Simulation summary

(101) surface of α-cristobalite SiO₂ with 4.9 Q³ silanols/nm², band of the skeletal bend at N bonded to two C and Hf (mixed with the skeletal bend at Hf bonded to N and four O; one mode per cell) at the reacting site before the step O-Hf(NEtMe)(OH)2* + H2O → O-Hf(OH)3* + HNEtMe (earlier: Hf(NEtMe)4 binds at O-H and loses NEtMe as HNEtMe, then H2O replaces the grafted group's NEtMe with OH, releasing HNEtMe (twice)), cell covering 1.6 square nanometres by DFT-PBEsol (remark: such values missed their lab check in r2SCAN+rVV10) -> band position (harmonic approximation) 408 cm-1